Calculated properties

hybrid DFT (HSE06) predicts that Al-site Na in w-aluminum nitride (charge +2, spin 1, about C3v symmetry, nucleus: Na with 4 N at 2.21 to 2.28 Å, part of the defect, 2.21 Å from the atom with the most spin) (remark: the ground state is unsure; may be spin-contaminated; the isotropic part lacks core polarization) has a principal ²³Na hyperfine coupling constant (smallest in magnitude) of 44.6 MHz, an A(²³Na) principal component of intermediate magnitude of 76.7 MHz and a largest-magnitude principal value of the ²³Na hyperfine tensor of 76.7 MHz.